Computed values

Calculations on the Ca-Fe compound Ca4Fe in Pm-3m with HISS (remark: doubtful: the run may have ended in a false, metastable or unconverged electronic or spin state; without LO-TO splitting) yield a highest Γ-point phonon frequency of 229 1/cm. Calculations on the Sc-Ru-Ni compound Sc2RuNi in P4/mmm with HSE06 hybrid DFT yield a density of states N(E) averaged over approximately E_F ± 0.2 eV of 0.249 states/eV per atom and a Fermi velocity averaged over the Fermi surface of 5.138 10⁵ m/s.